TiNi2Al (P6_3/mmc, #194)
functional: PBEsol
elastic constant C33: 290.4 GPa
elastic constant C44: 42.48 GPa
Poisson's ratio (Hill average): 0.329
longitudinal speed of sound in a polycrystal: 6.485 km/s
transverse speed of sound in a polycrystal: 3.277 km/s
elastic Debye temperature: 466.1 K
measured: TiNi2Al (Heusler, Fm-3m): Debye temperature = 411 K

WOBr4 (P1)
functional: vdW-DF2
volume: 29.0 Å³/atom

TiV2CN2 (P-3m1, #164)
functional: PBEsol
remark: without LO-TO splitting
top optical phonon: 691 cm-1

AgCd2InSe4 (I-42m, #121)
functional: B3PW91
calculated smallest direct gap: 1.425 eV

Fr2NaGaCl5F (I4mm), +5.4% shear strain between [110] and [001]
functional: WC
calculated smallest direct gap: 2.937 eV

V3Mn (Cmmm, #65)
functional: PBEsol
bulk modulus: 223 GPa

In4NP2As (P-4m2, #115)
functional: HSE06
calculated band gap: 0.31 eV

Ga3AlN2P2 (P3m1), -0.75% uniaxial strain along [11-20]
functional: PET-OMat-S (machine-learned potential)
energy relative to the unstrained cell: 0.459 meV/atom
uniaxial stress, positive in tension: -1.161 GPa

BeAg2GeTe3Se (P1, #1)
functional: r2SCAN
hole mass (harmonic mean over directions): 0.217 m_e

yttrium oxyorthogermanate (Y2GeO5) (Cmc2_1, #36)
functional: r2SCAN
density: 5.127 g/cm³
mean distance to the nearest neighbour: 1.964 Å
lattice constant a: 14.86 Å
lattice constant b: 5.471 Å
lattice constant c: 5.266 Å
mean distance from the Y site to its 6 nearest neighbours: 2.288 Å
measured: Y2GeO5 (phase not stated): density = 4.83 g/cm³

MgCdZn3S5 (R3m)
functional: PBEsol
remark: without LO-TO splitting
top optical phonon: 392 cm-1

CaMg7Se8 (F-43m, #216)
functional: MS2
remark: doubtful: it includes the strain energy of another functional's geometry
energy of formation: -1.40 eV/atom

Mg5S3Te2 (I-4m2, #119)
functional: MACE-MPA-0 (machine-learned potential)
lowest optical phonon at the zone centre (negative if imaginary): 40.84 cm⁻¹

Na8Se3O (Pm-3m, #221)
functional: LDA
bulk modulus: 32 GPa

In3N2P (P3m1, #156), uniaxial strain ∥ [11-20]: +1%
functional: PBEsol
lowest optical phonon at the zone centre (negative if imaginary): 33.76 cm⁻¹

Sc4Ga3N7 (R3m, #160), at the lattice parameters of Sc4In3N7
functional: r2SCAN
calculated band gap: 1.10 eV

Ag2TlBiCl6 (R3)
functional: r2SCAN
lattice constant a: 7.156 Å
lattice constant c: 19.18 Å
density: 4.930 g/cm³
mean distance to the nearest neighbour: 2.733 Å
shortest distance from Cl to its first shell of neighbours: 2.673 Å
longest distance from Cl to its first shell of neighbours: 3.155 Å

germanium dioxide (GeO2) (Ima2, #46)
functional: CAM-B3LYP
calculated band gap: 8.86 eV
measured: GeO2 (amorphous): optical gap = 5.63 eV

Al5N2P2Sb (R3m, #160), uniaxial strain ∥ [11-20]: +0.75%
functional: LDA
remark: doubtful
density of states within about 0.2 eV of the Fermi level: 0.207 states/eV per atom

alpha-carbon tetrafluoride (C2/c, #15)
functional: DD-r2SCANH
calculated smallest direct gap: 17.32 eV

AlGaO2 (Cc, #9)
functional: r2SCAN
mean electronic relative permittivity: 3.808
long-wavelength refractive index (mean over directions): 1.951

WC-type molybdenum phosphide, +4.5% [0001]/[11-20] shear strain
functional: WC
density of states within about 0.2 eV of the Fermi level: 0.405 states/eV per atom
mean Fermi velocity: 6.000 10⁵ m/s

rubidium hexafluorotantalate (RbTaF6) (Fm-3m, #225), uniaxial strain ∥ [001]: +1%
functional: r2SCAN+D3(BJ)-ATM
energy relative to the unstrained cell: 0.298 meV/atom
uniaxial stress, positive in tension: 0.354 GPa

Lu4S2TeSeH4 (C2/m, #12)
functional: r2SCAN
hole mass (harmonic mean over directions): 0.241 m_e